Calculated properties

Calculations on ordered Ge0.5Si0.5O2 (#113) (under biaxial strain of -1% in the (001) plane) with PBEsol yield a strain component in the direction normal to (001) of 0.595 %.
Calculations on MgHg2Te3 (I-4m2) (-1.6% uniaxial strain along [110]) with PBEsol yield a cell length a of 4.588 Å, a c-axis lattice parameter of 19.44 Å, a density of 6.562 g/cm³, an average nearest-neighbour interatomic distance of 2.801 Å, a min. Mg–1NN distance of 2.786 Å and a d_max from Mg to its first coordination shell of 2.786 Å.
Calculations on In3Ag2 (#12) with PBEsol+D3(BJ) yield a density of states within about 0.2 eV of the Fermi energy of 0.347 states/eV per atom.
Calculations on Bi2InTlF8 (#8) (+1% axial strain in the [100] direction) with LDA yield a calculated electronic band gap of 3.21 eV.
With PBE, we obtain for AuInO (#67) (remark: doubtful) an E_f of -0.32 eV atom⁻¹.
With PBE, we obtain for BiLi6KO6 (#166) (+1.5% axial strain in the [1-100] direction) a wavenumber of the lowest-lying optical phonon at the Brillouin zone centre (negative if imaginary) of 79.58 cm⁻¹, an average electronic part of the relative permittivity of 3.848 and a zero-frequency electronic refractive index (directional average) of 1.962.
Calculations on ordered Sn0.25Si0.75C (#8) with PBEsol yield an E_f of 0.69 eV atom⁻¹.
Calculations on a sheet of NbSeI2 (+2.4% biaxial strain in its plane) with PBEsol yield an EA of 4.43 eV.
With r2SCAN, we obtain for zinc blende GaN (#216) (at 4 GPa) a calculated electronic band gap of 2.27 eV. Experimentally, GaN (cubic, F-43m) at ambient pressure has a band gap of 3.3 eV.
Calculations on ordered Sn0.5Ge0.5O (#36) with LDA (remark: doubtful: it includes the strain energy of another functional's geometry) yield an E_f of -1.31 eV atom⁻¹.
With SevenNet-0 (machine-learned potential), we obtain for niccolite (NiAs) (under biaxial strain of -1.6% in the (0001) plane) a wavenumber of the lowest-lying optical phonon at the Brillouin zone centre (negative if imaginary) of 104.9 cm⁻¹.
With PW91, we obtain for CoMnAsBr (#156) (at 4 GPa) a density of states within about 0.2 eV of the Fermi energy of 0.660 states/eV per atom, a ⟨vF⟩ of 2.315 10⁵ m/s, a near-EF spin polarization of -23.22 % and a maximum local spin moment of 2.774 μB.